* BaPd$_2$Ag$_4$ (100) surface (#139), thickness t = 7.0 Å: SG4 DOS within ~0.2 eV of E$_F$ 0.255 states/eV per atom
* Co$_7$Ga (#225), Pb-on-Ga substitution, 1-in-4 replacement: PET-OMat-S (machine-learned potential) substitutional energy 2.6 eV
* NiCu (10-10) surface (#194), thickness t = 8.6 Å: WC (remark: doubtful: the smearing may have much effect on the result) DOS within ~0.2 eV of E$_F$ 1.248 states/eV per atom, maximum site-projected spin moment 0.000 μB
* CaMg$_8$ (#139), Zn-on-Mg substitution (next to 1 Ca and 11 Mg), 1-in-24 replacement: PBEsol substitutional energy 0.0 eV
* Hf$_3$Zr$_2$CN$_4$ (#160): r²SCAN+SOC DOS within ~0.4 eV of E$_F$ 0.276 states/eV per atom
* TiPdGe (P31m): PBEsol DOS within ~0.4 eV of E$_F$ 0.640 states/eV per atom
* VIrAl$_2$ (110) surface (#225), thickness t = 4.3 Å: PBEsol+SOC DOS within ~0.2 eV of E$_F$ 1.060 states/eV per atom, maximum site-projected spin moment 1.286 μB, magnitude of the largest atomic orbital magnetic moment 0.028 μB
* PtPd$_6$Au (#123), Ni-on-Pt substitution, 1-in-4 replacement: PBEsol substitutional energy 0.3 eV